Simulation summary

compound	symmetry	system	theory	remark	result
ekanite (Ca2ThSi8O20)	-	-	r²SCAN	-	largest electro-optic tensor element r_ij 0.25 pm/V; (n³r)_max 1.06 pm/V; max. EO figure of merit n³r/ε_r (ε_r parallel to the field) 0.15 pm/V
Ag2MgSnSe4	No. 82	conduction electrons	r2SCAN + spin-orbit coupling	The undoped crystal's own electrons and holes change the coefficient by 10 μV/K or more up to 10¹⁸ per cm³ at 900 K, and the second set's often at heavier doping and lower temperature too. Those values hang on the gap, and on giving electrons and holes the same relaxation time. r2SCAN usually makes a gap too narrow. HSE06 gives these bands a gap of 1.27 eV	Seebeck coefficient at 300 K and a carrier concentration of 1e+18 cm⁻³ -232 uV/K; Seebeck coefficient at 300 K and a carrier concentration of 1e+19 cm⁻³ -84 uV/K; Seebeck coefficient at 300 K and a carrier concentration of 1e+20 cm⁻³ -25 uV/K
GaAlTeO6	No. 102	600 K	r²SCAN	-	a-axis phonon thermal conductivity κ_ph 10 W/(m K); lattice contribution to the b-axis thermal conductivity 10 W/(m K); lattice thermal conductivity κ_l in the c direction 11 W/(m K)
ZrCuSi	No. 62	-	r²SCAN	-	a-axis CTE at 300 K 10.5 ppm/K; linear thermal expansion coefficient α_b at 300 K 6.8 ppm/K; lattice thermal expansion coefficient (1/c)(dc/dT) at 300 K 11.0 ppm/K
BaHgO2	No. 166	-	r²SCAN	-	vibrational free energy at 50 K 40 meV per atom; vibrational free energy at 100 K 34 meV per atom; vibrational free energy at 200 K 12 meV per atom; vibrational free energy at 298 K -19 meV per atom; vibrational free energy at 600 K -157 meV per atom; vibrational free energy at 1000 K -397 meV per atom
Ti2Bi	I4/mmm	-	r²SCAN	-	E_f -0.2 eV per atom
Ni3In2Sn	No. 191	-	PBEsol + spin-orbit coupling	-	ħω_p,a 3.5 eV; plasma frequency ω_p along c 6.8 eV
Au4SnP10	R3m	-	HSE06 + spin-orbit coupling	-	intrinsic Seebeck coefficient at 300 K 1 uV/K; intrinsic Seebeck coefficient at 600 K -4 uV/K; intrinsic Seebeck coefficient at 900 K -13 uV/K